[r2SCAN+rVV10] C2/m CuAl(11-2) on Fd-3m La2Zr2O7(110) (remark: this method failed a lab check: work of separation): work per unit area to separate the interface into two free surfaces = 0.987 J/m2
[r2SCAN+rVV10] CuTe(001) [Pmmn] on top of Ca3VN3(001) [Cmcm] (remark: this method failed a lab check: work of separation): work per unit area to separate the interface into two free surfaces = 0.984 J/m2
[r2SCAN+rVV10 with HSE06 band edges] BiOCl/InSe heterobilayer: CBO (BiOCl − InSe) = -0.596 eV
[HSE06 with r2SCAN's spin-orbit shift] Mg(OH)2/WSi2N4 heterobilayer: calculated bandgap of WSi2N4 = 2.73 eV, calculated bandgap of Mg(OH)2 = 4.69 eV
[r2SCAN+rVV10 with HSE06 band edges] InGaN2(010) [Pmc2_1] [wurtzite (10-10)] on top of WSe2(0001) [P6_3/mmc]: VBO (InGaN2 − WSe2) = -0.721 eV, CBO (InGaN2 − WSe2) = -0.542 eV
[r2SCAN+rVV10 with HSE06 band edges] P63/mmc Li3As(0001) on F-43m InP(111)B: VBO (Li3As − InP) = 0.839 eV, CBO (Li3As − InP) = 0.539 eV
[r2SCAN+rVV10 with HSE06 band edges] ZnWO4(010)/Co(0001) interface: Φ_Bn = 0.629 eV
[HSE06 + SOC] interface of Hg0.125Zn0.8125Mg0.0625Te with In0.1875Al0.6875Ga0.125Sb (substrate: GaSb(110)): VBO (Hg0.125Zn0.8125Mg0.0625Te − In0.1875Al0.6875Ga0.125Sb) = -0.515 eV, calculated bandgap of Hg0.125Zn0.8125Mg0.0625Te = 1.62 eV, calculated bandgap of In0.1875Al0.6875Ga0.125Sb = 1.14 eV
[r2SCAN+rVV10 with HSE06 band edges] Ag(100) [Fm-3m] deposited on Ca4Al6O13(100) [I-43m] (remark: this method failed a lab check: a barrier's change between two metals on one substrate): Φ_Bn = 1.40 eV, Φ_Bp = 4.20 eV
[r2SCAN+rVV10 with HSE06 band edges] CsBr(110) [Pm-3m] on top of MoSe2(0001) [P6_3/mmc]: VBO (CsBr − MoSe2) = -0.957 eV, CBO (CsBr − MoSe2) = 3.21 eV
[r2SCAN] Sc6Sn2O in P-3m1: adhesion work on the Mg(0001) surface (r2SCAN meta-GGA) = 1.55 J/m2, wetting ratio W_ad/2γ with Mg(0001) (r²SCAN) = 1.271
[a dielectric-dependent hybrid + SOC] CaHf0.5Sn0.5O3/CaHf0.25Sn0.75O3 on SrTiO3(001) (remark: this method failed a lab check: barrier for electrons): CBO (CaHf0.25Sn0.75O3 − CaHf0.5Sn0.5O3) = -1.21 eV
[r2SCAN+rVV10] Nb(110) [Im-3m] on top of GaF3(10-14) [R-3c]: shortest interatomic distance across the interface = 2.10 angstrom, dipole-induced potential shift at the interface = -2.83 eV
[HSE06 + SOC] interface of GaAs with AlAs (substrate: Al0.8125Ga0.1875As(001)): CBO (AlAs − GaAs) = 0.112 eV, VBO (GaAs − AlAs) = 0.601 eV, calculated bandgap of GaAs = 1.28 eV, calculated bandgap of AlAs = 1.99 eV [measured: the interface of GaAs with AlAs: conduction band offset = 0.29 eV (AlAs's edge is the higher, 300 K), valence band offset = 0.5 eV (in size, film, approximate value, MBE grown)]
[r2SCAN] AgCuInGaTe4 in I-4, No. 82: incompressibility = 48 GPa
[r2SCAN+rVV10] Sr2NBr(10-14) [R-3m] on top of GaAs(110) [F-43m]: work per unit area to separate the interface into two free surfaces = 0.743 J/m2, shortest interatomic distance across the interface = 1.89 angstrom, dipole-induced potential shift at the interface = -1.95 eV
[r2SCAN+rVV10 with HSE06 band edges] SrZrO3(001) [Pnma] on top of BAs(110) [F-43m]: VBO (SrZrO3 − BAs) = -4.21 eV, CBO (SrZrO3 − BAs) = -0.664 eV
[HSE06 + SOC] interface of GaAs1−xSbx (x = 0.1875) with AlAs (substrate: In0.1875Al0.8125As(001)): CBO (AlAs − GaAs0.8125Sb0.1875) = 0.191 eV, VBO (GaAs0.8125Sb0.1875 − AlAs) = 0.762 eV, calculated bandgap of GaAs0.8125Sb0.1875 = 0.921 eV, calculated bandgap of AlAs = 1.87 eV
[r2SCAN+rVV10] PrOBr(001) [P4/nmm] on top of GaAs(110) [F-43m], fit 2: work per unit area to separate the interface into two free surfaces = 0.171 J/m2, shortest interatomic distance across the interface = 3.49 angstrom, dipole-induced potential shift at the interface = -0.0528 eV
[r2SCAN+rVV10] LaPd3(110) [Pm-3m] on top of BiInO3(010) [Pna2_1]: shortest interatomic distance across the interface = 2.34 angstrom, dipole-induced potential shift at the interface = -0.716 eV
[HSE06 + SOC] interface of Si1−xGex (x = 0.375) with Si1−xGex (x = 0.6875) (substrate: Si0.3125Ge0.6875(001)): CBO (Si0.3125Ge0.6875 − Si0.625Ge0.375) = 0.311 eV, VBO (Si0.625Ge0.375 − Si0.3125Ge0.6875) = -0.184 eV, calculated bandgap of Si0.625Ge0.375 = 0.805 eV, calculated bandgap of Si0.3125Ge0.6875 = 0.931 eV
[r2SCAN+rVV10 with HSE06 band edges] I41/amd HfSiO4(110) on P42/mnm TiO2(100), fit 2: VBO (HfSiO4 − TiO2) = -0.808 eV, CBO (HfSiO4 − TiO2) = 3.11 eV
[r2SCAN+rVV10] WSi2N4/BiITe heterobilayer: interlayer binding energy per unit area = 14.7 meV/Å², d_int = 3.54 angstrom, interface dipole (ID) = -0.129 eV
[r2SCAN+rVV10] SrCu2O2(100) [I4_1/amd] on top of HfO2(010) [Pbca]: work per unit area to separate the interface into two free surfaces = 1.65 J/m2, shortest interatomic distance across the interface = 1.85 angstrom
[HSE06 + SOC] Si0.6875Ge0.3125/Si0.59375Ge0.40625 on Si(001): CBO (Si0.59375Ge0.40625 − Si0.6875Ge0.3125) = 0.0357 eV, VBO (Si0.6875Ge0.3125 − Si0.59375Ge0.40625) = -0.100 eV, calculated bandgap of Si0.6875Ge0.3125 = 0.896 eV, calculated bandgap of Si0.59375Ge0.40625 = 0.831 eV
[r2SCAN+rVV10 with HSE06 band edges] InGaO3(0001) [P6_3/mmc] on top of GaSe(0001) [P-6m2]: VBO (InGaO3 − GaSe) = -3.54 eV, CBO (InGaO3 − GaSe) = -2.03 eV
[r2SCAN with HSE06 band edges] Rh/AlAs(001) Schottky contact (remark: this method failed a lab check: a barrier's change between two contacts on one III–V crystal; this method failed a lab check: a barrier's change between two nitrides or other such compounds on Si or Ge): Φ_Bn = 1.11 eV, Φ_Bp = 0.883 eV
[r2SCAN+rVV10] Cu(100) [Fm-3m] on top of Hf2Si(001) [I4/mcm]: work per unit area to separate the interface into two free surfaces = 3.61 J/m2, shortest interatomic distance across the interface = 2.58 angstrom, contact potential difference = 0.255 eV
[r2SCAN+rVV10] Fm-3m Pt(110) on Fd-3m Ag2MoO4(110): shortest interatomic distance across the interface = 2.06 angstrom, dipole-induced potential shift at the interface = 0.202 eV
[r2SCAN+rVV10 with HSE06 band edges] TiC(100) [Fm-3m] deposited on AlAs(110) [F-43m] (remark: this method failed a lab check: a barrier's change between two metals on one substrate): Φ_Bn = 0.558 eV, Φ_Bp = 1.42 eV
[r2SCAN+rVV10] Ta-terminated Ta2N(0001)/In(101) interface: reversible work per unit area to separate the interface into two free surfaces = 3.04 J/m2, W_adh (upper limit 2 × metal surface energy) = 1.03 J/m2, Young contact angle θ_Y = 0 deg, metal–substrate distance = 2.39 angstrom
[r2SCAN+rVV10] R-3m KLaS2(10-14) on Pm-3m SrTiO3(100): work per unit area to separate the interface into two free surfaces = 0.804 J/m2, shortest interatomic distance across the interface = 2.43 angstrom, dipole-induced potential shift at the interface = -0.350 eV